## amorphous InGaZnO4 (a-InGaZnO4), Zn atom (bonded to 4 O at 1.93 to 2.07 Å), defect-free, melt-quenched sample 6
DFT (r2SCAN) results
remark: such values missed their lab check; a learned potential made the glass
C_Q(⁶⁷Zn): 19.5 MHz
asymmetry parameter of the nuclear quadrupole interaction: 0.32